DFT results

TaRuCoNi [Pmmm, No. 47] by MACE-MPA-0 (machine-learned potential) → lowest optical phonon frequency at Γ (imaginary shown as negative) 107.8 cm-1
ZrV2WN2 [Pmma, No. 51] by hybrid DFT (HSE06) → computed energy band gap 0.00 eV
MnFe2Ge3 [Cmmm, No. 65] by DFT (PBEsol) → lowest optical phonon frequency at Γ (imaginary shown as negative) 135.7 cm-1
CaYAg2Ga4 [Amm2, No. 38], uniaxial ε_[100] = -4.5%, ε⊥ = 0 by DFT (r2SCAN) → N(E) within ~0.2 eV of EF 0.263 states/eV per atom, strain-induced change in total energy 18.33 meV/atom, uniaxial tensile stress (negative in compression) -6.711 GPa
Hf3Rh2PdAl3 [P-62m] by PET-OMat-S (machine-learned potential) → incompressibility 141 GPa
MgZn2Cl6 [C2/m, No. 12] by rVV10 → ΔHf -1.55 eV per atom
MoPd4 [I4/m] by LAK → N(E) within ~0.2 eV of EF 0.785 states/eV per atom
C10H10Cl2HgN6O2 [P-1, No. 2] by HSE06+D3 → computed energy band gap 3.94 eV